Q: What does WC give for the Ni (001) surface (Fm-3m) (8.7 Å film)?
A: The electronic DOS in a window of about ±0.2 eV centered on the Fermi energy is 1.663 states/eV per atom, the spin polarization around the Fermi energy is -78.75 % and the max. atomic spin moment ms is 0.748 Bohr magnetons.

Q: What does r2SCAN+rVV10 give for a neutral Sn vacancy in Na2CoSnO4 (C2/m) (32-atom cell) (remark: doubtful)?
A: The calculated largest gap near EF is 0.922 eV.